Calculated properties

compound, space group, functional, elastic shear modulus [GPa], Young's modulus (Y) [GPa]
Mo2RuSc17SbO36, "P1, No. 1", DFT-r2SCAN, 84, 218
AuReTa2, "P4/nmm, No. 129", DFT-r2SCAN, 100, 265
Y3HfN4, Cmmm, DFT-r2SCAN, 147, 353
YPtAs, P-6m2, DFT-r2SCAN, 39, 106
NbCsTe2, "P6_3/mmc, No. 194", DFT-r2SCAN, 29, 71
Ir8As8Te3Se5, "P1, No. 1", r2SCAN+rVV10, 97, 241
aluminium arsenate, "P2/c, No. 13", DFT-r2SCAN, 157, 389
Ni2MgO3, "P4/mmm, No. 123", r2SCAN+U, 119, 296
AlNi2KO6, "Cmcm, No. 63", r2SCAN+U, 40, 102
SnInScHgS6, "P2/c, No. 13", r2SCAN+rVV10, 22, 57
HgMg2F6, "P4_2/mnm, No. 136", DFT-r2SCAN, 30, 82
Ba3Sr2Sn4O13, P4/mmm, r2SCAN+rVV10, 92, 229